Calculated properties

Calculations on the recoil ejection of Zr from the surface of pristine (-111) facet of m-ZrO2 (outward normal impulse on the zirconium atom, bound to the surface via 6 oxygen neighbors and recessed 0.90 Å from the highest atom, recoil energy 18.23 eV, one trajectory in a 1.33 nm² cell at 0 K) with r²SCAN molecular dynamics yield a ΔE_pot(t = 8.68 fs) of 1.75 eV, a ΔE_pot(t = 18.25 fs) of 4.18 eV, a ΔE_pot(t = 27.19 fs) of 6.12 eV, a ΔE_pot(t = 39.89 fs) of 8.40 eV, a ΔE_pot(t = 55.11 fs) of 10.83 eV and a ΔE_pot(t = 77.9 fs) of 11.82 eV.